DFT results

Formula; Symmetry; Method; ΔEf [eV atom⁻¹]
AuInZr6; P4/mmm; DFT-r2SCAN; -0.3
F5PbTi; C2/c; r²SCAN+U; -3.2